Computed values

When Fe_{Ni} in Ni₂As [Fm3̄m, No. 225] (1 in 16) is calculated with DFT (r2SCAN), the substitution energy is 0.38 eV. When Li substituting for Hg in MgHgSe2 [P21/m] (25% Li) is calculated with v2-sregTM, the theoretical widest gap near the Fermi level is 0.692 eV and the theoretical gap between filled and empty levels is 0.000 eV. When Ga_{As} (q = 0) (site 2 of 8) in In₄Ga₃AlAs₈ [Pm, No. 6] (32-atom cell, from the pure elements) is calculated with DFT (r2SCAN) (remark: doubtful), the formation energy is 2.11 eV. When a rubidium silver bismuth chloride(100) slab [I4/m, No. 87] (11.0 Å film) is calculated with HISS, the ionization potential is 7.05 eV. We ran DFT (r2SCAN) on Ge substituting for Al (site 3 of 4) in Ga3Al4As2Sb5 [P1] (1 in 8) and found that its substitution energy is 1.47 eV. When Ge_{In} (site 1 of 2) in In₂GaAlAs₄ [P3m1, No. 156] (1 in 8) is calculated with DFT (PBEsol), the substitution energy is 0.77 eV. When Vac_{Pt} (q = 0) in PtNi₂Si₃ [R3m, No. 160] (24-atom cell) is calculated with DFT (r2SCAN), the density of states within about 0.4 eV of the Fermi level is 0.385 states/eV per atom. We ran rVV10 on a sheet of Hf₅S₇Se₃ [Cm, No. 8] (1 layer) and found that its cleavage energy is 0.37 J/m². When Vac_{Ag} (q = 0) (8-fold site) in SrAg₃Al₂ [Cmcm, No. 63] (24-atom cell, from the pure elements) is calculated with hybrid DFT (HSE06) (remark: doubtful: it includes the strain energy of another functional's geometry), the formation energy is 0.93 eV. We ran DFT (PBEsol) on PtCoMn₄ [P2₁/m, No. 11] (remark: doubtful) and found that its density of states within about 0.4 eV of the Fermi level is 1.150 states/eV per atom, its spin polarisation near the Fermi level is -5.63 % and its largest spin moment on one atom is 2.313 μB. We ran PET-OMat-S (machine-learned potential) on Fe₂As₂SbP [C2/m, No. 12] and found that its transverse speed of sound in a polycrystal is 3.293 km/s and its elastic Debye temperature is 432.9 K. When the (010) surface of MgHgZnS3 [Imm2] (8.0 Å film) is calculated with SG4, the electron affinity is 4.06 eV. When SrScAs [I4/mmm, No. 139] is calculated with DFT (r2SCAN), the lattice constant a is 4.426 Å and the lattice constant c is 16.05 Å. We ran hybrid DFT (HSE06) on a Nb₅Te(010) slab [Cmmm, No. 65] (6.9 Å film) and found that its work function is 4.83 eV. When V₈Ni [I4/mmm, No. 139] is calculated with MACE-MPA-0 (machine-learned potential), the lowest optical phonon at the zone centre (negative if imaginary) is 118.1 cm⁻¹. When a HfV₂Ga₄(101) slab [I4/mmm, No. 139] (12.0 Å film) is calculated with r2SCAN+D3(BJ)-ATM+SOC, the density of states within about 0.2 eV of the Fermi level is 0.573 states/eV per atom. We ran DFT (PBEsol) on Na₄SeS₃ [P3m1, No. 156] and found that its theoretical band gap is 0.95 eV. When Cu₂AgNi₃O₆ [C2/m, No. 12] is calculated with DFT (r2SCAN), the volume is 10.6 Å³ per atom. When Vac_{F} (q = 0) (1-fold site) in BaAg₂TiF₈ [P2/m, No. 10] (36-atom cell) is calculated with hybrid DFT (HSE06), the theoretical widest gap near the Fermi level is 2.124 eV, the theoretical gap between filled and empty levels is 1.629 eV, the net spin moment of the cell is 1 μB and the largest spin moment on one atom is 0.769 μB. When a sheet of Hf3Zr2S4Se6 is calculated with hybrid DFT (HSE06), the theoretical widest gap near the Fermi level is 1.423 eV and the theoretical gap between filled and empty levels is 1.423 eV. We ran hybrid DFT (HSE06) on an Ag₂CdSiTe₄(100) slab [I4̄2m, No. 121] (9.4 Å film) and found that its theoretical smallest direct gap is 1.224 eV. When the (001) surface of Y3Fe4Ga4 [I-43m] (3.6 Å film) is calculated with DFT (PBEsol), the density of states within about 0.2 eV of the Fermi level is 1.044 states/eV per atom, the spin polarisation near the Fermi level is -24.05 % and the largest spin moment on one atom is 2.152 μB. When Co_{Ru} in Mo₃Ru [Pm3̄n, No. 223] (25% Co) is calculated with DFT (r2SCAN), the density of states within about 0.4 eV of the Fermi level is 0.974 states/eV per atom, the spin polarisation near the Fermi level is -1.06 %, the net spin moment of the cell is 3.214 μB and the largest spin moment on one atom is 1.781 μB. When the (11-20) surface of ZnHfN2 [R-3m] (8.3 Å film) is calculated with DFT (PBEsol), the ionization potential is 4.24 eV.